First-principles data

Formula & Case & Theory & Remark & Initial-state O 1s binding-energy shift (relative to its element's mean in the defect-free film) [eV] & Initial-state O 1s binding-energy shift (relative to the same atom without the defect) [eV] \\
\hline
am-InGaZnO$_4$ & O atom (bonded to 1 Ga and 3 Zn; to 1 Ga and 2 Zn without the defect; 2.98 Å from the defect) at an O vacancy (charge 0; the missing O was bonded to 2 In and 1 Zn; nearest metals Zn at 1.7 Å, In at 1.8 Å, In at 2.2 Å, Zn at 2.7 Å and Zn at 3.1 Å) & DFT (r2SCAN) & not checked against measurements; a learned potential made the glass; with the core hole its sign may differ & 0.49 & 0.12 \\